When c-[CCCHCHCHCH]* → CCHCHCHCHC* on Ru(10-11) is calculated with r2SCAN+rVV10//rev-vdW-DF2 (remark: not checked against measurements), the reaction energy relative to isolated adsorbed species, without coadsorbate interactions is -0.77 eV.